Calculations on titanium(II) chloride (R-3m) with HSE06+D3 yield a max. atomic moment of 1.04 μB and a net magnetization of 0.00 T.

Calculations on the (021) surface of K7NaSc8Cl16F16 (Fmm2) with r²SCAN yield a surface energy of 0.39 J m⁻².

Calculations on Sr2SnF6 (P-1) with r2SCAN+rVV10 yield a calculated density of 4.68 g/cm^3, a formation energy with respect to competing phases of 12 meV/atom and an atomization energy per atom of 5.07 eV per atom.

With HSE06+D3, we obtain for NbSe2Cl2 (P-1) a theoretical Eg of 1.81 eV.

With r2SCAN+rVV10, we obtain for the (111) surface of YPd2Sn (Fm-3m) an E_vac − EF of 4.56 eV.

Calculations on Ba2Pd2Sn (C2/c) (compare: structure) with PBEsol against the same structure yield a PBEsol energy relative to the lower-energy structure in its trial report of 27 meV/atom.

With HSE, we obtain for GeClF3 (R3m) a theoretical Eg of 6.33 eV.

With GGA-PBE, we obtain for La2Au (101) (Pnma) a surface energy of 0.84 J m⁻².

With r²SCAN, we obtain for cesium sodium lanthanum bromide (I4/m) a net magnetization of 0.00 μ_B/atom.

Calculations on PdHfS4 (P-3m1) with r2SCAN+rVV10 yield a formation enthalpy of -1.02 eV per atom.

Calculations on TlHf3S6 (P-62m) with r²SCAN yield a volume per atom of 25.2 Å³ per atom.

Calculations on RbGaMo2O8 (P-3m1) with DD-r2SCANH with spin-orbit coupling yield a bandgap difference (lowest direct − fundamental, DD-r2SCANH) of 0.05 eV.

Calculations on TbHfNi2Sb2 (P-4m2) with r²SCAN yield a calculated density of 9.74 g/cm^3, a formation energy with respect to competing phases of 70 meV/atom and a D(EF) of 0.36 per eV per atom.

With r2SCAN, with faces that a learned potential relaxed and DFT didn't, we obtain for CaMgGa2C6 (P6mm) a nanoparticle formation energy ΔEf at a size of 5 nm, using slab models relaxed only with a machine-learned interatomic potential of 0.007 eV per atom.

With r²SCAN, we obtain for tetragonal zircon bismuth vanadium tetraoxide an electron polaron level depth (E_CBM − ε_pol) of 1.04 eV and a self-trapping energy EST for electrons of 0.47 eV.

With HSE06 with spin-orbit coupling, we obtain for Mg3Nb6O9F2 (P-3m1) a theoretical Eg of 0.00 eV.

Calculations on Ba2BiInO6 (Fm-3m) with r²SCAN yield a calculated density of 7.60 g/cm^3, a formation energy with respect to competing phases of -28 meV/atom and an atomization energy per atom of 4.69 eV per atom.

Calculations on CuCr2O7 (C2/c) with r2SCAN+U yield a net magnetization of 0.10 μ_B/atom.

With r²SCAN, we obtain for K2Zn3O4 (C2/c) a theoretical direct band gap of 1.99 eV.

Calculations on Cu2ZnI4 (I-4) with r²SCAN yield a net magnetization of 0.00 μ_B/atom.

Calculations on SrCd2Br6 (P-31m) with HSE yield a theoretical Eg of 4.22 eV.

With r²SCAN, we obtain for DyCuS2 (Pnma) a calculated density of 5.84 g/cm^3 and a formation energy with respect to competing phases of -9 meV/atom.

Calculations on Hg3Se2Cl2 (I213) with r²SCAN yield a calculated density of 7.12 g/cm^3 and an atomization energy per atom of 1.86 eV per atom. In experiments on it, the density is 7.65 g/cm³ (cubic, X-ray density).

Calculations on GaSe, doped with 10^17 cm⁻³ Cd, grown at 900 °C with anion share 0.9 and 10^−2.5 bar of hydrogen with VASP (PBEsol with hybrid band edges) (remark: in holes, at the solubility limit) yield a log₁₀ of the upper limit on doping in cm⁻³ of 16.45.